crystal  system  theory  remark  relative reduction in κph (300 K) [%]  300 K thermal resistivity rise due to defects [m K/kW]
3C-SiC  Mo_C center, charge +2, Mo relaxed off the site, no free-carrier scattering, 1e20 defects/cm³  r2SCAN + T-matrix and Boltzmann transport  this method missed its lab check on dopants that give free carriers; the defect's scattering is probably a little low; may not be converged in the phonon mesh  68  4.2